Q: What does PBEsol give for the (110) facet of ZrSi2-type hafnium digermanide (3.7 Å film)?
A: The work function is 3.5 eV.